Simulation summary

At the HSE level, GaSiO3 in P-31m shows a least vertical distance from the electrons' band to the next, near its edge, in HSE06, up to 5 eV of 1.92 eV.
At the r2SCAN with HSE06 band edges level, Lu on GaAs(001) (remark: this method failed a lab check: a barrier's change between two contacts on one III–V crystal; this method failed a lab check: a barrier's change between two nitrides or other such compounds on Si or Ge) shows an electron barrier of 0.119 eV and a hole barrier of 1.11 eV.
At the r2SCAN+rVV10 with HSE06 band edges level, a RbO(001) (Immm)/GaAs(100) (F-43m) heterostructure shows a valence offset (film less substrate) of 0.194 eV and a conduction offset (film less substrate) of 2.39 eV.
According to r2SCAN+rVV10, Pd(111) (Fm-3m)/MgSb₂O₆(001) (P4₂/mnm) (remark: this method failed a lab check: work of separation) has a work of separation of 2.21 J/m².
According to r2SCAN+rVV10, La₂Si₂O₇(011) (P2₁/c)/MgS(100) (Fm-3m) has a work of separation of 0.615 J/m², a shortest distance across of 2.01 Å and an interface dipole of -2.18 eV.
According to r2SCAN+rVV10, Cr(110) on Al-ended Ti2AlC(0001) (211 MAX structure) has a work of separation of 3.43 J/m², a work of adhesion (at most twice the metal's surface energy) of 3.43 J/m² and a spacing of 2.15 Å.
According to r2SCAN+rVV10 with HSE06 band edges, Pd₃S(001) (Cmcm) on a La₂O₂S(0001) (P-3m1) substrate (remark: this method failed a lab check: a barrier's change between two metals on one substrate) has an electron barrier of 2.26 eV and a hole barrier of 1.83 eV.
At the r2SCAN+rVV10 with HSE06 band edges level, an YCuS₂(100) (Pnma)/RbF(100) (Fm-3m) heterostructure shows a valence offset (film less substrate) of 4.12 eV and a conduction offset (film less substrate) of -0.971 eV.
At the r2SCAN+rVV10 with HSE06 band edges level, a MgI₂(0001) (P-3m1)/InP(111)B (F-43m) heterostructure shows a valence offset (film less substrate) of -2.13 eV and a conduction offset (film less substrate) of 0.629 eV.
At the r2SCAN+rVV10 level, In(101) (I4/mmm)/Ta₅N₆(0001) (P6₃/mcm), lattice match 4 shows a work of separation of 1.99 J/m², a shortest distance across of 2.86 Å and a contact potential of 0.0779 eV.
According to r²SCAN, the WGe₂/CdSe(0001) interface has an interface energy of 0.999 J/m².
At the r2SCAN+rVV10 level, Y₂BiO₂(001) (I4/mmm)/TaN(100) (Fm-3m) shows a work of separation of 1.59 J/m², a shortest distance across of 2.96 Å and a contact potential of 1.85 eV.
At the r2SCAN+rVV10 with HSE06 band edges level, the Sn(100)/Sn-ended CaSnO₃(010) interface shows an electron barrier of 1.13 eV.
According to r2SCAN+rVV10, LaS(100) (Fm-3m)/ZrOS(100) (P2₁3) (remark: this method failed a lab check: work of separation) has a work of separation of 1.86 J/m².
At the r2SCAN+rVV10 with HSE06 band edges level, HfIr₃(110) (Pm-3m) on a La₂O₃(110) (Ia-3) substrate (remark: this method failed a lab check: a barrier's change between two metals on one substrate) shows an electron barrier of 1.19 eV and a hole barrier of 3.72 eV.
At the HSE06+SOC level, In0.125Ga0.875As0.4375P0.5625/Ge on Ge(110) (remark: this method failed a lab check: barrier for electrons) shows an electron barrier from the first layer into the second of -0.133 eV.
At the r2SCAN+rVV10 level, Pnma Ru4Si3(001) on I4/mmm Ba2SnO4(001) (remark: this method failed a lab check: work of separation) shows a work of separation of 1.30 J/m².
At the r2SCAN+rVV10 level, CaTe(100) (Fm-3m)/SnO₂(100) (P4₂/mnm) shows a work of separation of 0.621 J/m², a shortest distance across of 2.33 Å and an interface dipole of -1.10 eV.
According to r2SCAN+rVV10 with HSE06 band edges, a TlErS₂(0001) (R-3m)/Al₂O₃(0001) (R-3c) heterostructure (remark: 4f levels left out) has a valence offset (film less substrate) of 2.79 eV and a conduction offset (film less substrate) of -3.59 eV.
According to r2SCAN with HSE06 band edges, Y3Ge5 on Ge(111) has an electron barrier of 0.142 eV and a hole barrier of 0.510 eV.
At the r2SCAN+rVV10 with HSE06 band edges level, HfSe2 on Mo0.25W0.75Te2 (remark: unreliable, as it has next to no gap; this method failed a lab check: barrier for holes) shows a hole barrier from the lower sheet into the upper of 0.962 eV.
According to r2SCAN+rVV10, Pd₂Si(10-10) (P-62m)/CsS(011) (Immm) has a shortest distance across of 2.21 Å and an interface dipole of 1.98 eV.
According to r2SCAN+rVV10 with HSE06 band edges, the 2D heterostructure HfSSe/WSe₂ has an electron barrier from the lower sheet into the upper of -1.24 eV.
According to r2SCAN+rVV10, the 2D heterostructure ZrSSe/PtSSe has a binding energy of 14.5 meV/Å², a spacing of 3.43 Å and an interface dipole of 0.0924 eV.
According to r2SCAN with hybrid band edges, the a-Al₀.₉La₀.₁O₀.₉₁N₀.₃₉/GaN insulator-semiconductor interface (remark: a learned potential made the glass; this method failed a lab check: barrier for electrons) has an electron barrier of 2.11 eV.
At the r²SCAN level, Y5Zr3N8 in R-3m shows a net moment of 0.00 μB/atom.
At the r2SCAN+rVV10 with HSE06 band edges level, an YN(100) (Fm-3m)/AlGaAs₂(001) (P-4m2) [zincblende (100)] heterostructure shows a valence offset (film less substrate) of -1.15 eV and a conduction offset (film less substrate) of -1.83 eV.
According to r2SCAN+rVV10, SrGd₂O₄(001) (Pnma)/ScAlN₂(110) (Pmc2₁) [wurtzite (10-10)], lattice match 2 has a work of separation of 1.75 J/m², a shortest distance across of 1.81 Å and an interface dipole of 0.475 eV.
At the r2SCAN+rVV10 with HSE06 band edges level, a ZnGeAs₂(100) (I-42d)/BaTiO₃(100) (P4mm) heterostructure, lattice match 2 shows a valence offset (film less substrate) of 2.75 eV and a conduction offset (film less substrate) of 0.491 eV.
According to r2SCAN+rVV10, NaN₃(01-12) (R-3m)/MoSe₂(0001) (P6₃/mmc) has a work of separation of 0.242 J/m², a shortest distance across of 3.20 Å and an interface dipole of -0.0348 eV.
According to r2SCAN+rVV10 with HSE06 band edges, the 2D heterostructure MoTe₂/WSe₂ (remark: this method failed a lab check: barrier for holes) has a hole barrier from the lower sheet into the upper of -0.125 eV.
At the r2SCAN+rVV10 with HSE06 band edges level, the Rh(001)/CaCO₃(10−14) interface shows an electron barrier of 4.22 eV.